Calculated properties

1. amorphous Ga-Zn oxide (Ga:Zn = 1:1), Ga atom (bonded to 4 O; 3.68 Å from the defect) at interstitial H (charge -1; as H on metal; nearest metals Zn at 1.7 Å, Zn at 1.7 Å, Ga at 2.6 Å, Ga at 3.0 Å and Zn at 3.4 Å): LAK on r2SCAN geometries (remark: such values missed their lab check; a learned potential made the glass; the structure isn't a minimum in HSE06; usually not the lowest form at this charge) C_Q(⁷¹Ga) -11.3 MHz
2. a-In-Ga-O (cation ratio In:Ga = 1:5), Ga atom (with a share of the trapped electrons; neighbours O at 1.90, 1.90 and 1.94 Å; nearest metal Ga at 2.66 Å; 1.47 Å from the defect) at an O vacancy (charge 0; the missing O was bonded to 1 In and 2 Ga; nearest metals Ga at 1.5 Å, Ga at 1.7 Å, In at 2.2 Å, Ga at 3.5 Å and Ga at 3.6 Å): r²SCAN (remark: such values missed their lab check; a learned potential made the glass) C_Q(⁷¹Ga) -19.8 MHz, quadrupolar asymmetry 0.59
3. amorphous In-Ga-Zn-O (In:Ga:Zn = 1:3:2), Ga atom (bonded to 5 O at 1.85 to 2.16 Å), quenched, defect-free, sample ID 8: LAK on r2SCAN geometries (remark: such values missed their lab check; a learned potential made the glass) C_Q(⁷¹Ga) 16.5 MHz
4. a-Ga-Zn-O (cation ratio Ga:Zn = 5:1), Ga atom (bonded to 4 O; 2.68 Å from the defect) at an O vacancy with two H 2.7 and 4.2 Å away (charge +2; as one H on metal and a hydroxyl; the missing O was bonded to 3 Ga; the metals nearest to the vacant site are Ga at 2.0 Å, Ga at 2.1 Å, Ga at 2.4 Å, Ga at 2.8 Å and Ga at 3.4 Å): LAK on r2SCAN geometries (remark: such values missed their lab check; a learned potential made the glass) C_Q(⁷¹Ga) 16.1 MHz
5. amorphous In-Ga-Zn-O (In:Ga:Zn = 1:4:1), Ga atom (bonded to 6 O; 3.98 Å from the defect) at an O vacancy (charge +2; the missing O was bonded to 3 Ga; nearest metals Ga at 2.4 Å, Ga at 2.8 Å, Ga at 2.9 Å, Ga at 3.2 Å and Ga at 3.3 Å): r²SCAN (remark: such values missed their lab check; a learned potential made the glass; includes a lasting rearrangement of the glass) C_Q(⁷¹Ga) -21.5 MHz, quadrupolar asymmetry 0.10
6. amorphous In-Ga-Zn-O (In:Ga:Zn = 3:1:1), Ga atom (neighbours O at 1.81, 1.83, 1.89 and 1.91 Å; nearest metal Ga at 2.63 Å; 2.86 Å from the defect) at an O vacancy (charge +2; the missing O was bonded to 2 In, 1 Ga and 1 Zn; nearest metals Zn at 2.3 Å, In at 2.5 Å, In at 2.7 Å, Ga at 2.9 Å and In at 3.1 Å): LAK on r2SCAN geometries (remark: such values missed their lab check; a learned potential made the glass; the sign means little, as η is near 1) C_Q(⁷¹Ga) -25.0 MHz, quadrupolar asymmetry 0.94
7. amorphous Ga-Zn oxide (Ga:Zn = 1:2), Ga atom (bonded to 4 O; 3.49 Å from the defect) at interstitial H (charge +1; as a hydroxyl; nearest metals Ga at 2.4 Å, Zn at 2.4 Å, Zn at 2.5 Å, Zn at 2.9 Å and Zn at 3.0 Å): r²SCAN (remark: such values missed their lab check; a learned potential made the glass; includes a lasting rearrangement of the glass) C_Q(⁷¹Ga) -22.5 MHz, quadrupolar asymmetry 0.60
8. a-In-Ga-O (cation ratio In:Ga = 1:2), Ga atom (bonded to 4 O at 1.82 to 1.88 Å) (the higher in coupling of 2 such), quenched, defect-free, sample ID 8: LAK on r2SCAN geometries (remark: such values missed their lab check; a learned potential made the glass) C_Q(⁷¹Ga) 13.5 MHz
9. amorphous In-Ga-Zn-O (In:Ga:Zn = 3:2:1), Ga atom (bonded to 5 O; to 4 O without the defect; 3.93 Å from the defect) at an O vacancy holding two H (charge 0; as two H on metals; the missing O was bonded to 3 In and 1 Ga; nearest metals In at 2.1 Å, Ga at 2.2 Å, In at 2.4 Å, In at 2.4 Å and Ga at 3.7 Å): LAK on r2SCAN geometries (remark: such values missed their lab check; a learned potential made the glass) C_Q(⁷¹Ga) -8.0 MHz
10. a-In-Ga-O (cation ratio In:Ga = 2:1), Ga atom (bonded to 4 O; to 5 O without the defect; 3.93 Å from the defect) at interstitial H (charge -1; as a hydroxyl; nearest metals Ga at 2.4 Å, In at 2.5 Å, In at 2.6 Å, In at 2.6 Å and In at 2.9 Å): HSE06 on r2SCAN geometries (remark: such values missed their lab check; a learned potential made the glass; it may ionize in a larger cell; metals trap two of the electrons, and in HSE06 such forms are almost never as stable as charge +1) C_Q(⁷¹Ga) -23.9 MHz
11. amorphous In-Ga-Zn-O (In:Ga:Zn = 2:3:1), Ga atom (bonded to 4 O; 3.92 Å from the defect) at interstitial H (charge -1; as a hydroxyl; nearest metals In at 2.6 Å, In at 2.7 Å, In at 2.7 Å, In at 2.8 Å and In at 2.9 Å): r²SCAN (remark: such values missed their lab check; a learned potential made the glass; it may ionize in a larger cell; metals trap two of the electrons, and in HSE06 such forms are almost never as stable as charge +1; includes a lasting rearrangement of the glass) C_Q(⁷¹Ga) -12.4 MHz, quadrupolar asymmetry 0.49
12. amorphous Ga-Zn oxide (Ga:Zn = 2:1), Ga atom (with a share of the trapped electrons; neighbours O at 1.86, 1.88 and 1.96 Å; nearest metal Ga at 2.46 Å; 1.48 Å from the defect) at an O vacancy (charge 0; the missing O was bonded to 3 Ga; nearest metals Ga at 1.5 Å, Ga at 1.9 Å, Ga at 2.2 Å, Ga at 3.1 Å and Zn at 3.4 Å): HSE06 on r2SCAN geometries (remark: such values missed their lab check; a learned potential made the glass; includes a lasting rearrangement of the glass) C_Q(⁷¹Ga) -32.4 MHz, quadrupolar asymmetry 0.22
13. amorphous phase of InGaZnO4 (3 K/ps quench), Ga atom (bonded to 4 O; 3.91 Å from the defect) at an O vacancy holding two H (charge +2; as one H on metal and a hydroxyl; the missing O was bonded to 2 In and 2 Zn; nearest metals In at 2.1 Å, In at 2.1 Å, Zn at 2.2 Å, Zn at 2.5 Å and Ga at 3.4 Å): HSE06 on r2SCAN geometries (remark: such values missed their lab check; a learned potential made the glass) C_Q(⁷¹Ga) 12.6 MHz
14. amorphous In-Ga-Zn-O (In:Ga:Zn = 1:1:2), Ga atom (bonded to 4 O; 3.99 Å from the defect) at an O vacancy holding one H (charge +1; as H on metal; the missing O was bonded to 2 Ga and 1 Zn; nearest metals Ga at 1.7 Å, Zn at 2.1 Å, Ga at 2.4 Å, Zn at 3.5 Å and Zn at 3.6 Å): HSE06 on r2SCAN geometries (remark: such values missed their lab check; a learned potential made the glass; the sign means little, as η is near 1) C_Q(⁷¹Ga) 8.5 MHz
15. amorphous Ga2O3, Ga atom (bonded to 5 O; 4.00 Å from the defect) at an O vacancy holding one H (charge -1; as H on metal; the missing O was bonded to 3 Ga; nearest metals Ga at 1.6 Å, Ga at 1.9 Å, Ga at 2.1 Å, Ga at 3.2 Å and Ga at 3.4 Å): LAK on r2SCAN geometries (remark: such values missed their lab check; a learned potential made the glass; metals trap two of the electrons) C_Q(⁷¹Ga) -10.9 MHz
16. amorphous In-Ga-Zn-O (In:Ga:Zn = 1:3:6), Ga atom (bonded to 4 O at 1.82 to 1.87 Å), quenched, defect-free, sample ID 6: LAK on r2SCAN geometries (remark: such values missed their lab check; a learned potential made the glass) C_Q(⁷¹Ga) 10.3 MHz
17. amorphous In-Ga-Zn-O (In:Ga:Zn = 1:2:1), Ga atom (bonded to 4 O and 1 H; to 4 O without the defect; 1.74 Å from the defect) at an O vacancy with one H 3.9 Å away (charge -1; as H on metal; the missing O was bonded to 2 Ga and 1 Zn; the metals nearest to the vacant site are Ga at 1.3 Å, Ga at 2.1 Å, In at 2.1 Å, Ga at 3.3 Å and Ga at 3.4 Å): r²SCAN (remark: such values missed their lab check; a learned potential made the glass; metals trap two of the electrons, and in HSE06 such forms are almost never as stable as charge +1) C_Q(⁷¹Ga) -10.7 MHz, quadrupolar asymmetry 0.52
18. amorphous In-Ga oxide (In:Ga = 3:1), Ga atom (bonded to 4 O at 1.82 to 1.89 Å) (the higher in coupling of 2 such), defect-free, quenched sample 6: LAK on r2SCAN geometries (remark: such values missed their lab check; a learned potential made the glass; the sign means little, as η is near 1) C_Q(⁷¹Ga) 25.1 MHz
19. a-In-Ga-O (cation ratio In:Ga = 1:1), Ga atom (bonded to 5 O; 3.17 Å from the defect) at an O vacancy (charge +2; the missing O was bonded to 1 In and 2 Ga; nearest metals Ga at 1.7 Å, Ga at 1.8 Å, In at 2.1 Å, Ga at 2.9 Å and Ga at 3.2 Å): HSE06 on r2SCAN geometries (remark: such values missed their lab check; a learned potential made the glass; includes a lasting rearrangement of the glass; the sign means little, as η is near 1) C_Q(⁷¹Ga) -12.8 MHz